Computed values

The reaction O-H* + Mo(NtBu)2(NMe2)2 → O-Mo(NtBu)2(NMe2)* + HNMe2 (Mo(NtBu)2(NMe2)2 = bis(tert-butylimido)bis(dimethylamido)molybdenum) at a full inhibitor layer of bis(dimethylamino)dimethylsilane (bound by SiMe2(NMe2)2 + H* → SiC4H12N* + C2H7N; 2.1 per nm²) on a-SiO₂ with a surface OH coverage of 4.1 per nm² (surface cell area 1.45 nm²) was studied in r2SCAN+rVV10 (remark: not checked against measurements; from a constrained structure, not a true saddle; one patch of a glass that a learned potential made; the slab has a lower form), where its transition-state energy referenced to the reactants at infinite separation equals 0.04 eV and its activation energy from the adsorbed state equals 0.83 eV.
The reaction Ru(EtCp)(dmpd) → Ru(dmpd)* + EtCp* (Ru(EtCp)(dmpd) = (2,4-dimethylpentadienyl)(ethylcyclopentadienyl)ruthenium) at a full inhibitor layer of butanal (bound by butanal → C4H7O* + ½ H2; 5.6 per nm²) on TiN (100), bare (surface cell area 1.78 nm²) was studied in rev-vdW-DF2//r2SCAN+rVV10 (remark: not checked against measurements; a surface atom is drawn up, over an unknown barrier; from a constrained structure, not a true saddle), where its transition-state energy referenced to the reactants at infinite separation equals 6.62 eV, its activation energy from the adsorbed state equals 7.14 eV and its ΔE_TS, inhibited minus uninhibited surface, each at its best site equals 6.00 eV.
The reaction O-[C4H12NSi]* + WF6 → O-WF5* + [C4H12NSi]F at a full inhibitor layer of bis(dimethylamino)dimethylsilane (bound by SiMe2(NMe2)2 + H* → SiC4H12N* + C2H7N; 1.8 per nm²), less one molecule per cell, on a-Al₂O₃ with a surface OH coverage of 7.2 per nm² (surface cell area 1.11 nm²) was studied in rev-vdW-DF2//r2SCAN+rVV10 (remark: not checked against measurements; an unconfirmed saddle; one patch of a glass that a learned potential made; other bonds change too; the slab has a lower form), where its transition-state energy referenced to the reactants at infinite separation equals -0.14 eV and its activation energy from the adsorbed state equals 0.63 eV.
The reaction [C6H6N]* + Ru(PhEt)(Et-chd) → [C6H6N]Ru(PhEt)* + Et-chd (Ru(PhEt)(Et-chd) = (1-ethyl-1,4-cyclohexadiene)(ethylbenzene)ruthenium) at a full inhibitor layer of aniline (bound by aniline → C6H6N* + ½ H2; 1.9 per nm²), less one molecule per cell, on clean (0001) surface of ruthenium (surface cell area 1.57 nm²) was studied in rev-vdW-DF2//r2SCAN+rVV10 (remark: not checked against measurements; from a constrained structure, not a true saddle), where its transition-state energy referenced to the reactants at infinite separation equals 0.76 eV and its activation energy from the adsorbed state equals 3.26 eV.
The reaction [C4H7O]* + Ru(tmm)(CO)3 → [C4H7O]Ru(tmm)(CO)2* + CO (Ru(tmm)(CO)3 = tricarbonyl(trimethylenemethane)ruthenium) at a full inhibitor layer of butanal (bound by butanal → C4H7O* + ½ H2; 4.0 per nm²) on clean (110) surface of tungsten (surface cell area 1.48 nm²) was studied in rev-vdW-DF2//r2SCAN+rVV10 (remark: not checked against measurements; from a constrained structure, not a true saddle), where its transition-state energy referenced to the reactants at infinite separation equals 2.96 eV and its activation energy from the adsorbed state equals 3.28 eV.
Within r2SCAN+rVV10, the reaction Ru(dmbd)(CO)3 → Ru(dmbd)(CO)2* + CO (Ru(dmbd)(CO)3 = tricarbonyl(2,3-dimethylbutadiene)ruthenium) at a full inhibitor layer of acetylacetone (enol) (bound by Hacac + NH2* → C5H7O2* + NH3; 3.4 per nm²) on a-Si₃N₄ slab terminated by NH₂ (4.3 nm⁻²) and NH (4.3 nm⁻²) (surface cell area 1.16 nm²) (remark: not checked against measurements; a structure isn't fully relaxed; from a constrained structure, not a true saddle; its edge-sharing tetrahedra may be unusually reactive; one patch of a glass that a learned potential made; the slab has a lower form) is found to have a transition-state energy referenced to the reactants at infinite separation of 7.12 eV, an activation energy from the adsorbed state of 7.71 eV and a ΔE_TS, inhibited minus uninhibited surface, each at its best site of 6.12 eV.